Computed values

- Au4Mn [I4/mmm, no. 139]: r²SCAN states at the Fermi level per eV per atom of its element (Mn 3d) 0.34, states at the Fermi level per eV per atom of its element (Au 5d) 0.079
- La2PSe [R-3m, no. 166]: r2SCAN+rVV10 states at the Fermi level per eV per atom of its element (La 5d) 0.59, states at the Fermi level per eV per atom of its element (La 4f) 0.095, states at the Fermi level per eV per atom of its element (P 3p) 0.061, states at the Fermi level per eV per atom of its element (Se 4p) 0.062
- IrCaB [P-6m2, no. 187]: r²SCAN states at the Fermi level per eV per atom of its element (Ca 3d) 0.28, states at the Fermi level per eV per atom of its element (Ir 5d) 0.28, states at the Fermi level per eV per atom of its element (B 2p) 0.24
- Al5Sc4Sr [P4/mmm, no. 123]: r²SCAN states at the Fermi level per eV per atom of its element (Sr 4d) 0.40, states at the Fermi level per eV per atom of its element (Sc 3d) 0.61, states at the Fermi level per eV per atom of its element (Al 3p) 0.16
- Ga3ZnNi4Ca2 [P-4m2, no. 115]: r²SCAN states at the Fermi level per eV per atom of its element (Ca 3d) 0.32, states at the Fermi level per eV per atom of its element (Ni 3d) 0.52, states at the Fermi level per eV per atom of its element (Zn 3d) 0.012, states at the Fermi level per eV per atom of its element (Ga 4s) 0.069, states at the Fermi level per eV per atom of its element (Ga 4p) 0.50
- AgGa4Al7 [P-3m1]: r²SCAN states at the Fermi level per eV per atom of its element (Ag 4d) 0.057, states at the Fermi level per eV per atom of its element (Ga 4s) 0.12, states at the Fermi level per eV per atom of its element (Ga 4p) 0.25, states at the Fermi level per eV per atom of its element (Al 3p) 0.25
- Al4PtMg [Cmcm, no. 63]: r²SCAN states at the Fermi level per eV per atom of its element (Pt 5d) 0.13, states at the Fermi level per eV per atom of its element (Al 3p) 0.28
- HfTi2AlN [P4/mmm]: r²SCAN states at the Fermi level per eV per atom of its element (Hf 5d) 0.47, states at the Fermi level per eV per atom of its element (Ti 3d) 0.92, states at the Fermi level per eV per atom of its element (Al 3p) 0.11, states at the Fermi level per eV per atom of its element (N 2p) 0.051
- InAg4 [I4/m, no. 87]: r²SCAN states at the Fermi level per eV per atom of its element (Ag 4d) 0.044, states at the Fermi level per eV per atom of its element (In 5s) 0.11, states at the Fermi level per eV per atom of its element (In 5p) 0.52
- Hf3As [C2/c]: r²SCAN states at the Fermi level per eV per atom of its element (Hf 5d) 0.59, states at the Fermi level per eV per atom of its element (As 4s) 0.009, states at the Fermi level per eV per atom of its element (As 4p) 0.051
- Ca5As2 [P-1, no. 2]: r2SCAN+rVV10 states at the Fermi level per eV per atom of its element (Ca 3d) 0.10, states at the Fermi level per eV per atom of its element (As 4s) 0.002, states at the Fermi level per eV per atom of its element (As 4p) 0.030
- GaIr2Ba2 [C2/c, no. 15]: r²SCAN states at the Fermi level per eV per atom of its element (Ba 5d) 0.25, states at the Fermi level per eV per atom of its element (Ir 5d) 0.37, states at the Fermi level per eV per atom of its element (Ga 4s) 0.055, states at the Fermi level per eV per atom of its element (Ga 4p) 0.54
- Sr2PdPt2 [C2/c]: r²SCAN states at the Fermi level per eV per atom of its element (Sr 4d) 0.26, states at the Fermi level per eV per atom of its element (Pd 4d) 0.25, states at the Fermi level per eV per atom of its element (Pt 5d) 0.24
- WNb2Se2S4 [Cm, no. 8]: r2SCAN+rVV10 states at the Fermi level per eV per atom of its element (Nb 4d) 0.72, states at the Fermi level per eV per atom of its element (W 5d) 0.26, states at the Fermi level per eV per atom of its element (Se 4p) 0.044, states at the Fermi level per eV per atom of its element (S 3p) 0.092
- CoMnP2 [P2_1/m, no. 11]: r²SCAN states at the Fermi level per eV per atom of its element (Mn 3d) 0.81, states at the Fermi level per eV per atom of its element (Co 3d) 0.56, states at the Fermi level per eV per atom of its element (P 3p) 0.13
- Tm5Ni2In4 [Pbam]: r²SCAN states at the Fermi level per eV per atom of its element (Tm 5d) 0.67, states at the Fermi level per eV per atom of its element (Ni 3d) 0.27, states at the Fermi level per eV per atom of its element (In 5s) 0.031, states at the Fermi level per eV per atom of its element (In 5p) 0.35